{"compound": "LuOH", "space_group": "R-3m", "method": "MACE-MPA-0 (machine-learned potential)", "B0 [GPa]": 113}
{"compound": "ZrGaAl intermetallic", "space_group": "P4/nmm", "method": "DFT-PBEsol", "B0 [GPa]": 114}
{"compound": "ordered Mg0.5Hg0.25Zn0.25Te0.5Se0.5", "space_group": "Pmm2", "method": "DFT (LDA)", "B0 [GPa]": 49}
{"compound": "cesium sodium chromium chloride CsNaCrCl6", "space_group": "P312", "method": "SevenNet-0 (machine-learned potential)", "B0 [GPa]": 17}
{"compound": "FrTl2NbSeS3", "space_group": "Cm", "method": "PET-MAD-S 1.6 (machine-learned potential)", "B0 [GPa]": 13}
{"compound": "Ba2La2O2S3", "space_group": "C2/m", "method": "MACE-MPA-0 (machine-learned potential)", "B0 [GPa]": 32}
{"compound": "strontium scandium ruthenium oxide Sr2ScRuO6", "space_group": "Fm-3m", "method": "DFT-PBEsol", "remark": "not the ground state", "B0 [GPa]": 163}
{"compound": "calcium lead molybdenum oxide CaPb2MoO6", "space_group": "C2/m", "method": "DFT-PBEsol", "B0 [GPa]": 107}